DFT results

TiMoGe (space group Pnma) by r2SCAN meta-GGA => color coordinate L* 78, CIE a* 1, b* coordinate in CIELAB colour space 3, CIELAB chroma C* 3
Rh₄RuY₅ (space group P4/mmm, no. 123) by r2SCAN meta-GGA => color coordinate L* 72, CIE a* 5, b* coordinate in CIELAB colour space 10, CIELAB chroma C* 12
Au₆Pd₅Zn (space group Cmmm, no. 65) by r2SCAN meta-GGA => color coordinate L* 80, CIE a* 2, b* coordinate in CIELAB colour space 4, CIELAB chroma C* 5
Ir₅SiTi₂ (space group Pbam, no. 55) by r2SCAN meta-GGA => color coordinate L* 80, CIE a* 1, b* coordinate in CIELAB colour space -3, CIELAB chroma C* 3
CeH₇Ni₄Pd (space group F4̄3m, no. 216) by r2SCAN meta-GGA => color coordinate L* 75, CIE a* 3, b* coordinate in CIELAB colour space 14, CIELAB chroma C* 14
SScTeY (space group R3m, no. 160) by r2SCAN meta-GGA => color coordinate L* 68, CIE a* 7, b* coordinate in CIELAB colour space 11, CIELAB chroma C* 13
AgMgZn₂ (space group I4̄m2, no. 119) by r2SCAN meta-GGA => color coordinate L* 90, CIE a* -1, b* coordinate in CIELAB colour space 1, CIELAB chroma C* 1
CaInPd₄ (space group F4̄3m, no. 216) by r2SCAN meta-GGA => color coordinate L* 84, CIE a* -3, b* coordinate in CIELAB colour space 2, CIELAB chroma C* 4
B₂Nb₂W (space group P4/mbm, no. 127) by r2SCAN meta-GGA => color coordinate L* 77, CIE a* 2, b* coordinate in CIELAB colour space 0.00, CIELAB chroma C* 2
CaYAg2 (space group P4/mmm) by r2SCAN meta-GGA => color coordinate L* 72, CIE a* 2, b* coordinate in CIELAB colour space 2, CIELAB chroma C* 3
Ag₆Ga₂La (space group P4/mmm, no. 123) by r2SCAN meta-GGA => color coordinate L* 86, CIE a* 0.00, b* coordinate in CIELAB colour space 3, CIELAB chroma C* 3
CuLaSn (space group F4̄3m, no. 216) by r2SCAN meta-GGA => color coordinate L* 73, CIE a* 2, b* coordinate in CIELAB colour space 1, CIELAB chroma C* 2